Simulation summary

r2SCAN predicts that PtAu5Zn6 (Immm) has an unscreened Drude plasma energy of 8.35 eV, a smallest principal value of unscreened ħω_p of 7.90 eV, a plasmonic figure of merit −ε′/ε″ at 633 nm of 2.4, a solar absorptance at zero transmittance of 19 %, a T_lum (film thickness 10 nm) of 42 % and a width of the hyperbolic frequency range of 0.00 eV.
r2SCAN predicts that Fe1 K2 Np3 O12 (C2/m, #12) has a formation enthalpy of -2.6 eV/atom.
r2SCAN predicts that Ga1 O6 Sb1 Sr2 (Fm-3m, #225) has an electron band mass of 0.24 m0.
r2SCAN gives K2 O8 Pb1 Se2 (R-3m, #166) an electron effective mass in the ab plane of 0.46 m0 and an electron effective mass m_e* along the c direction of 2.0 m0.
r2SCAN predicts that S8 Sc3 Y5 (R-3m, #166) has a mean Y Bader volume of 15.0 Å³, a mean Sc Bader volume of 11.2 Å³ and a mean S Bader volume of 26.1 Å³.
HSE06 predicts that C14H20N6O8S2Zn (P-1) has a calculated band gap of 2.8 eV.
r2SCAN gives Y2Ni3CuGa4 (P-4m2) a resistivity–mean free path product along the worst axis of 17.0 ×10⁻¹⁶ Ω m².
r2SCAN predicts that Ti4MoCu (P4/mmm) has a volume-normalised absorption cross-section of a small spherical particle in water over 400–700 nm of 14 μm²/μm³ and a volume-normalised absorption cross-section of a small spherical particle in water over 700–1350 nm of 4.3 μm²/μm³.